Simulation summary

Q: What does r2SCAN give for tetragonal Dy5As4S in I4/m?
A: The ρph(300 K) along the best-conducting direction (r2SCAN, SOC-corrected where applicable) is 18.14 uOhm cm.

Q: What does HSE06+D3 give for rhombohedral calcium tin oxide in R-3?
A: The ΔHf is -2.43 eV/atom.